transition-state theory on rev-vdW-DF2//r2SCAN+rVV10 predicts that the reaction [C6H6N]* + Si2Cl6 → Cl* + [C6H6N]Si(SiCl3)Cl2 at a full inhibitor layer of aniline (bound by aniline → C6H6N* + ½ H2; 5.4 per nm²), less one molecule per cell, on bare Cu(111) (1.48 nm² cell, gas at 10 Pa) (remark: not checked against measurements; a higher saddle may lie on the way; a lower path may exist; from a constrained structure, not a true saddle; the separated products may be too high; the top may be a constrained point on the way into the layer; with estimated vibrations) has a log10 of the net rate per site in s⁻¹, ignoring competing reactions (250 °C) of -23.9, a log10 of the net rate per site in s⁻¹, ignoring competing reactions (400 °C) of -18.6 and a log10 of the net rate per site in s⁻¹, ignoring competing reactions (550 °C) of -15.2.
transition-state theory on optB88-vdW//r2SCAN+rVV10 gives the reaction MoO2Cl2 → MoO2Cl* + Cl* at a full inhibitor layer of isopropanol (bound by iPrOH → C3H7O* + ½ H2; 5.0 per nm²) on clean (100)-oriented TiN surface (lateral cell area 1.78 nm², under 10 Pa of gas) (remark: not checked against measurements; from a constrained structure, not a true saddle; its electronic state is in doubt; the adsorbed precursor is ionized, so this holds only at about one per cell; the product can fall back, so it assumes a further step that takes 1 s; the top may be a constrained point on the way into the layer; with estimated vibrations) a log10 of the net rate per site in s⁻¹, ignoring competing reactions (250 °C) of -9.8, a log10 of the net rate per site in s⁻¹, ignoring competing reactions (400 °C) of -10.8 and a log10 of the net rate per site in s⁻¹, ignoring competing reactions (550 °C) of -11.4.